When Moᵢ in cubic SrTiO₃ is calculated with r2SCAN, the Bader charge of the Mo atom (defect charge +6) is 2.67 e, the Bader charge of the Mo atom (defect charge +5) is 2.42 e, the Bader charge of the Mo atom (defect charge +2) is 1.41 e and the Bader charge of the Mo atom (defect charge +1) is 1.20 e.

When Mo_Al in ordered In₀.₁₂₅Al₀.₈₇₅N [Cm, no. 8] (an ordered alloy, on the 4b site with 4 N neighbours at a mean 1.90 Å) is calculated with r2SCAN, the Bader charge of the Mo atom (defect charge +3) is 2.32 e, the Bader charge of the Mo atom (defect charge +2) is 2.09 e and the Bader charge of the Mo atom (defect charge +1) is 1.82 e.

When Mo on Sc's site in ScAl7N8 [Cm] (an ordered alloy) is calculated with r2SCAN, the Bader charge of the Mo atom (defect charge +3) is 2.33 e, the Bader charge of the Mo atom (defect charge +2) is 2.10 e, the Bader charge of the Mo atom (defect charge +1) is 1.83 e, the Bader charge of the Mo atom (defect charge -1) is 1.03 e and the Bader charge of the Mo atom (defect charge -2) is 0.68 e.